According to hybrid DFT (HSE06), In3AuAl3Ge2 (#189) has an energy of formation of -0.01 eV/atom. At the DFT (PBEsol) level, V6InSn (#200) shows an energy of formation of 0.01 eV/atom. According to DFT (LDA), Ta3TiMo2Pt2 (#107) (remark: doubtful: it includes the strain energy of another functional's geometry) has an energy of formation of -0.43 eV/atom. According to MACE-MPA-0 (machine-learned potential), Zr6RuSe (#2) has an energy of formation of -0.30 eV/atom. At the PBEsol+D3(BJ) level, C10H4F2O2Se (Pnma) (remark: doubtful: it includes the strain energy of another functional's geometry) shows an energy of formation of -0.23 eV/atom. At the r2SCAN+rVV10 level, CaNiF6 (R-3) (remark: doubtful: it includes the strain energy of another functional's geometry) shows an energy of formation of -2.68 eV/atom. At the optB86b-vdW level, OsCoSn4 (#97) shows an energy of formation of -0.04 eV/atom. According to optB88-vdW, hafnium(IV) telluride (#186) has an energy of formation of -0.86 eV/atom. According to PET-OMat-S (machine-learned potential), CoPt6Ni5 (#71) has an energy of formation of -0.10 eV/atom. At the BEEF-vdW level, Cd4Sb2Te (I4/mmm) shows an energy of formation of 0.22 eV/atom. At the WC level, MgMn2C (#160) shows an energy of formation of -0.03 eV/atom. According to DFT (r2SCAN), WPt4 (I4/m) has an energy of formation of -0.27 eV/atom. According to SevenNet-l3i5 (machine-learned potential), ordered Si0.75Ge0.25O2 (#121) (remark: doubtful: it includes the strain energy of another functional's geometry) has an energy of formation of -2.24 eV/atom. At the DFT (LDA) level, VMoWReSe8 (#25) shows an energy of formation of -0.57 eV/atom. At the HSE06+D3(BJ) level, Sn3S2Te4 (#156) (remark: doubtful: it includes the strain energy of another functional's geometry) shows an energy of formation of -0.20 eV/atom. At the DFT (r2SCAN) level, Ba4Pd4Li3AgZn4 (R3m) shows an energy of formation of -0.42 eV/atom. According to MACE-MPA-0 (machine-learned potential), Zr8W (#139) has an energy of formation of 0.09 eV/atom. At the DFT (PBEsol) level, MnPt2 (#12) shows an energy of formation of -0.33 eV/atom. At the vdW-DF-cx level, Ti2TaW6 (#12) (remark: doubtful: it includes the strain energy of another functional's geometry) shows an energy of formation of -0.07 eV/atom. According to DFT (PBEsol), Hf3VCo4 (#123) has an energy of formation of -0.28 eV/atom. At the DFT (PBEsol) level, Sc6MnGeN (#216) shows an energy of formation of -0.63 eV/atom. According to r2SCAN+rVV10, SnPt3S8 (#12) has an energy of formation of -0.53 eV/atom. According to hybrid DFT (HSE06), Mo4Ag3 (#69) has an energy of formation of 0.55 eV/atom. According to DFT (r2SCAN), Ti4N5 (#12) has an energy of formation of -1.75 eV/atom.